Calculated properties

compound	space group	case	method	remark	result
prereaction complex for gas-phase formation of Ta(CH3O)3Cl2 and HCl from Ta(CH3O)2Cl3 and CH3OH by protonolysis	-	multiplicity = 1	PBE0-D3(BJ)//ωB97X-D3(BJ)	not checked against measurements	enthalpy at 298 K relative to the separated reactants -77.5 kJ/mol
a-In-Zn-O (cation ratio In:Zn = 1:1)	-	O atom (bonded to 2 In and 2 Zn; 3.05 Å from the defect) at interstitial H (charge +1; as a hydroxyl; nearest metals In at 2.6 Å, In at 2.7 Å, In at 2.7 Å, In at 2.8 Å and In at 2.9 Å)	LAK on r2SCAN geometries	such values missed their lab check; a learned potential made the glass	quadrupole coupling C_Q of ¹⁷O 1.19 MHz
amorphous InGaZnO4 with 6.9 OH per nm²	-	band of the bend of OH bonded to Ga and In (mixed with the antisymmetric deformation of SiH3 bonded to O; umbrella of SiH3 bonded to O; the higher in wavenumber of 2 such; one mode per cell) at the reacting site after the step O-H* + SiH3(NiPr2) → O-SiH3* + HNiPr2, 1.2 nm² cell	PBEsol	not checked against measurements; one small patch, and a learned potential made the glass; the product may have lower forms; rough, from few k-points	infrared intensity (per cell, summed over both in-plane directions) 130 km/mol
fourth transition state in the aqueous cleavage of the Si-N bond of SiF2-NH in the ring SiF2NH(SiH2NH) (a cluster model of silicon nitride) by H3PO4	-	3 further explicit waters, etchant at 1 mol/L, associative path; at this point: Si-O forms	B3LYP-D4/C-PCM	-	Si-N distance (bond to the leaving group) 2.019 Å; magnitude of the imaginary frequency 79 cm-1; Si-O distance (forming bond) 2.812 Å; angle between the forming bond and the bond to the leaving group 68 degrees
bare Rh(111)	-	band of the symmetric Mo-O stretch of O bonded to Mo and Rh (one mode per cell) at the reacting site after the step MoO2Cl2 → MoO2Cl* + Cl*, 1.0 nm² cell	r2SCAN+rVV10	not checked against measurements; the product may have lower forms	infrared intensity (per cell, field normal to the surface) 1.5 km/mol
Cl2 adsorbed on the clean p(2×2) Si0.5Ge0.5(100) surface with buckled dimers	-	coverage 0.82 per nm², reacted: split into 2 × Cl (on Si), 1 Cl-Cl bond opened	rev-vdW-DF2//r2SCAN+rVV10	the same calculation in r2SCAN+rVV10 missed its lab check; one random arrangement of the alloy	reactive adsorption energy from the gas (negative if exothermic) -4.71 eV
amorphous Ga-Zn oxide (Ga:Zn = 1:1)	-	Ga atom (neighbours O at 1.85, 1.87 and 1.90 Å; H at 1.63 Å; nearest metal Zn at 2.95 Å; 1.63 Å from the defect) at an O vacancy holding one H (charge 0; as H on metal; the missing O was bonded to 3 Ga; nearest metals Ga at 1.9 Å, Ga at 2.0 Å, Ga at 2.4 Å, Zn at 2.9 Å and Zn at 3.4 Å)	HSE06 on r2SCAN geometries	a learned potential made the glass; it may ionize in a larger cell; this form is never the stable one in HSE06	net s spin on the atom (in its PAW sphere) 0.074 electrons; net p spin on the atom (in its PAW sphere) 0.049 electrons; net d spin on the atom (in its PAW sphere) 0.002 electrons
a-In-Zn-O (cation ratio In:Zn = 1:2)	-	O atom (bonded to 3 In and 1 Zn; to 2 In and 1 Zn without the defect; 3.97 Å from the defect) at interstitial H (charge -1; as a hydroxyl; nearest metals In at 2.4 Å, Zn at 2.5 Å, Zn at 2.5 Å, In at 2.6 Å and Zn at 3.4 Å)	HSE06 on r2SCAN geometries	such values missed their lab check; a learned potential made the glass; it may ionize in a larger cell; metals trap two of the electrons, and in HSE06 such forms are almost never as stable as charge +1; the sign means little, as η is near 1	quadrupole coupling C_Q of ¹⁷O -1.76 MHz
reaction HI* → H* + I* on Mo(110) precovered with 2.3 acac per nm²	-	1.75 nm² cell, acac: acetylacetonate	harmonic transition-state theory on rev-vdW-DF2	this method missed its lab check on clean surfaces' barriers; the layer has a lower arrangement that the search missed; the saddle is mainly another motion than the bond's breaking	log10 of the forward rate constant in s⁻¹ (200 °C) 8.3; log10 of the forward rate constant in s⁻¹ (300 °C) 9.1; log10 of the forward rate constant in s⁻¹ (400 °C) 9.7
zinc-blende GaAs	-	Zr substituting for Ga (Zr_Ga), charge 0, spin 1/2, about D2 symmetry, nucleus: Ga with 4 As at 2.45 Å, 8.03 Å from the atom with the most spin, mean of 4 alike	PBEsol on HSE06 geometries	-	net spin on the atom (in its Voronoi cell) 0.002 electrons
tetragonal SrTiO3	-	Na substituting for Sr paired with Sc substituting for Ti (Na_Sr–Sc_Ti), charge -1, spin 1/2, about C1 symmetry, nucleus: Na with 9 O at 2.52 to 2.89 Å, part of the defect, 2.74 Å from the atom with the most spin	PBEsol on HSE06 geometries	this charge is never the stable one; some of the distortion may be the host's own; the isotropic part lacks core polarization	isotropic ²³Na hyperfine coupling a -2.97 MHz; axial ²³Na hyperfine coupling b (A∥ = a + 2b) 0.45 MHz
germanium (100)-(2×1) with a single hydrogen on each dimer atom	-	removal of one surface atom as GeH(g), 1.28 nm² surface cell	RPBE//r2SCAN+rVV10	not checked against measurements; an upper bound	removal energy (at the easiest site found, with any ligands taken from the surface) 4.53 eV
diamond cubic Si	Fd-3m	Bi on Si's site next to interstitial C, net spin 0 μB at charge +1 and 1 μB at charge 0, in a metastable form at charge 0	r2SCAN	-	mass-weighted displacement ΔQ between the charge states (+1/0) 1.59 amu^½ Å; largest displacement of an atom between the charge states (+1/0) 0.25 Å
periclase (MgO)	-	Ga substituting for Mg (Ga_Mg), charge 0, spin 1/2, about Oh symmetry, nucleus: Mg with 6 O at 2.10 to 2.11 Å, 2.99 Å from the atom with the most spin, mean of 12 alike	DD-PBE0 on HSE06 geometries	this charge is never the stable one	quadrupole coupling eQVzz/h of ²⁵Mg 0.97 MHz; net spin on the atom (in its Voronoi cell) 0.001 electrons
rearranged bare (0001) surface of β-Si3N4 after bromine replaces 4.0 nitrogen atoms per square nanometer in a ratio of 3 Br to one N	-	1.50 nm² surface cell	HSE06//r2SCAN+rVV10	a rebuilt layer, which a real surface needn't reach	highest occupied level of the slab's upper half (relative to vacuum) -6.33 eV; lowest unoccupied level of the slab's upper half (relative to vacuum) -3.06 eV
AlClF2 adspecies on the Al termination of Ni2Al3(10-11)	-	-	optB88-vdW//rev-vdW-DF2	the same calculation in rev-vdW-DF2 missed its lab check	adsorption energy (negative if bound) -2.69 eV; formation energy (against Al(s), HCl(g), HF(g) and H2(g)) -6.50 eV